Compound & Functional & High-frequency dielectric constant & experiment \\
\hline
A-type Gd$_2$O$_3$ & HSE06, on the structure from r²SCAN & 4.14 & Gd2O3 (Ia-3): electronic permittivity 4.4 (square of refractive index) \\